Within r2SCAN with a full core hole, an O atom (of a hydroxyl; neighbours Zn at 2.17 Å (which has 5 O), In at 2.19 Å (5 O), In at 2.34 Å (6 O); H at 0.969 Å; 0.97 Å from the defect) at interstitial H (charge +1; as a hydroxyl; nearest metals Zn at 2.5 Å, In at 2.6 Å, In at 2.6 Å, In at 3.0 Å and Zn at 3.2 Å) in amorphous InZnO_x (In/Zn = 5/1) (broadened by 1 eV, energy scale aligned to the experimental peak of ZnO) (remark: not checked against measurements; a learned potential made the glass) is found to have a peak cross-section of the O K-edge absorption (1st of 3 peaks) of 1.31 Mb, a peak cross-section of the O K-edge absorption (2nd of 3 peaks) of 1.01 Mb and a peak cross-section of the O K-edge absorption (3rd of 3 peaks) of 0.92 Mb.
Within rev-vdW-DF2, the activated complex for phosphorus diffusion into the silicon-terminated (10-12) face of NbSi2 (P coverage 1.0 atoms/nm², between the most stable subsurface sites at depths of up to 2.15 Å and 2.15–4.3 Å) (remark: the saddle leads to a state with a displaced host atom) is found to have a height of P above the clean surface's top atoms of -1.17 Å, a distance from P to the nearest Si of 2.25 Å, a distance from P to the nearest Nb of 2.46 Å and a Bader charge of P of -1.40 e.
Within DFT (r2SCAN), an O atom (bonded to 2 Ga and 1 Zn; 2.80 Å from the defect) at interstitial H (charge -1; as H on metal; nearest metals Zn at 1.7 Å, Zn at 1.8 Å, Zn at 1.9 Å, Zn at 2.6 Å and Zn at 3.3 Å) in amorphous GaZnO_x (Ga/Zn = 1/2) (remark: such values missed their lab check; a learned potential made the glass; usually not the lowest form at this charge) is found to have a quadrupole coupling C_Q of ¹⁷O of 4.77 MHz and a field-gradient asymmetry η of 0.25.
an intermediate of the gas-phase oxidative addition MoHCp(CO)2 + H2 → MoH3Cp(CO)2 (singlet, with both the reactant and the product bonds) was studied in ωB97X-D3(BJ), where its entropy at 298 K and 1 bar relative to the separated reactants equals -116.1 J/(mol K) and its total Hirshfeld charge on the first reactant's atoms equals -0.02 e.
Y-doped wurtzite AlN (16.7% of cations replaced), dopants in full columns along [0001] (Al40Y8N48 cell at zero stress, uniform ferroelectric switching through the h-BN-like structure) was studied in DFT (r2SCAN) (remark: not checked against measurements), where its switching barrier equals 311.3 meV per formula unit and its energy of the reversed state relative to the start, with the dopants left in place equals -0.1 meV per formula unit.
Within DFT (r2SCAN), a Zn atom (with a share of the trapped electrons; neighbours O at 1.98, 2.04 and 2.18 Å; nearest metal Ga at 2.61 Å; 1.67 Å from the defect) at an O vacancy (charge 0; the missing O was bonded to 1 Ga and 3 Zn; nearest metals Ga at 1.6 Å, Zn at 1.7 Å, Zn at 1.8 Å, Zn at 2.7 Å and Zn at 3.0 Å) in amorphous In-Ga-Zn oxide (In:Ga:Zn = 1:3:6) (remark: a learned potential made the glass) is found to have a gain of s electrons in the atom's sphere (relative to the same atom without the defect) of 0.06.
Within PBEsol ΔSCF on r2SCAN+rVV10 geometries, an O atom (in C6H19N3OTa; bonded to H and Ta, and to 2 La of the surface; donating an H bond to O) of the adsorbed product of the step O-Ta(NMe2)4* + H2O → O-Ta(NMe2)3(OH)* + HNMe2 (earlier: Ta(NMe2)5 binds at O-H and loses NMe2 as HNMe2) on hydroxyl-terminated hexagonal La2O3(0001) with a surface OH density of 10.0 nm⁻² (surface coverage 0.83 nm⁻²) (remark: its lab check passed, but had no case like this; one of several forms of this termination; the surface is metastable, as it has a lower form; the product may have lower forms; a little less sure, as it converged slowly) is found to have a core-level O 1s binding energy (from the vacuum level of the adsorbate-free surface, calibrated to one measured line) of 534.67 eV.
A Cl atom (bonded to Si of the surface) of reacted WCl6 (split into Cl5W (on Co and Si) and Cl (on Si)) on clean CoSi2(111) surface with Si–Co–Si trilayer termination (surface coverage 0.91 nm⁻²) was studied in r2SCAN ΔSCF on r2SCAN+rVV10 geometries (remark: its lab check passed, but had no case like this; other products may be lower), where its core-level Cl 2p3/2 binding energy (from the Fermi level, calibrated to one measured line) equals 198.28 eV.
Within DFT (r2SCAN), a Zn atom (with a share of the trapped electrons; neighbours O at 1.94, 2.00 and 2.19 Å; nearest metal Ga at 2.53 Å; 1.48 Å from the defect) at an O vacancy (charge 0; the missing O was bonded to 1 In, 1 Ga and 1 Zn; nearest metals Zn at 1.5 Å, Ga at 1.7 Å, In at 2.5 Å, In at 3.1 Å and Ga at 3.4 Å) in In-Ga-Zn oxide (amorphous, 3:2:1 metal atomic ratio) (remark: not checked against measurements; a learned potential made the glass; with the core hole its sign may differ) is found to have an initial-state Zn 1s binding-energy shift (relative to its element's mean in the defect-free film) of 0.99 eV and an initial-state Zn 1s binding-energy shift (relative to the same atom without the defect) of 0.83 eV.
Within DFT-PBEsol, the band of the free S-H stretch of weakly hydrogen-bonded SH2 bonded to Zn (one mode per cell) at the reacting site after the step S-H* + HfCl4 → S-HfCl3* + HCl on zinc-blende ZnS(110) slab bearing two intact H2S, one SH and one H for every three surface Zn atoms (cell covering 1.2 square nanometres) (remark: the product may have lower forms) is found to have a mean length of the stretching bonds of 1.359 Å.
A Mo atom (in C12H31MoN4; bonded to 4 N, and to O of the surface) of reacted Mo(NtBu)2(NMe2)2 (turned into C12H31MoN4 (with H from the slab, on O)) on (OH + H)/Si(100)-(2×1) (one pair per dimer, all OH on one side of the row) (surface coverage 0.42 nm⁻²) was studied in HSE06 ΔSCF on r2SCAN+rVV10 geometries (remark: not checked against measurements; the surface is metastable, as it has a lower form; other products may be lower; less sure, as electrons probably drifted into a level that the hole pulls down; less sure for a transition metal in a compound), where its core-level Mo 3d5/2 binding-energy shift (relative to Mo bonded to 4 N in gaseous Mo(NtBu)2(NMe2)2) equals -0.11 eV.
Sr_Hf–H_i in monoclinic HfO2 (space group P21/c, no. 14) (lowest-energy structure taken separately for each charge) was studied in DD-r2SCAN (remark: the pair may not be bound; not checked against measurements), where its lowest principal value of the elastic dipole (positive if it expands the crystal) (charge -3, Fermi level at the valence band top) equals 18.4 eV, its middle principal value of the elastic dipole (positive if it expands the crystal) (charge -3, Fermi level at the valence band top) equals 20.6 eV and its highest principal value of the elastic dipole (positive if it expands the crystal) (charge -3, Fermi level at the valence band top) equals 32.1 eV.
An ordered monolayer of the thiol C6HF5S (R-SH → RS* + H*, R = pentafluorophenyl, H* on a surface anion) on adsorbate-free GaN(10-10) (grafting density 4.06 molecules/nm², 2 per simulation cell) was studied in r2SCAN+rVV10 on rev-vdW-DF2 geometries (remark: not checked against measurements), where its reaction energy per molecule (from the uncoated surface and the gas, negative if favourable) equals -3.20 eV.
Within r2SCAN on HSE06 geometries, a Cr_Hf center in HfZrO4 (space group Pc, no. 7) (polar orthorhombic phase, Hf and Zr in alternate (001) planes, charge -2, spin 2, about C1 symmetry, nucleus: O with 2 Zr at 2.06 to 2.18 Å and 1 Hf at 2.11 Å, 2.5 Å from the atom with the most spin) (remark: the sign means little, as η is near 1) is found to have a quadrupole coupling eQVzz/h of ¹⁷O of 1.40 MHz.
Within DFT (r2SCAN), a free-standing 1.17 nm thick (111) film of HfN (space group Fm-3m, no. 225) (9-layer slab, Hf-terminated on both sides) (remark: magnetic here, unlike the bulk, perhaps spuriously; functionals differ widely on its moments) is found to have a density of states at the Fermi level of 0.428 states/(eV atom).
Sb_2 on W(110)-(2×1)-O (0.5 ML, threefold hollow sites) (lowest-energy structure found, unreacted with the surface) was studied in DFT-PBEsol (remark: the same calculation in r2SCAN+rVV10 missed its lab check), where its binding energy per atom against isolated adatoms (positive if bound) equals -0.04 eV, its energy to detach one atom as an isolated adatom equals -0.08 eV and its binding energy per atom against free atoms (positive if bound) equals 3.66 eV.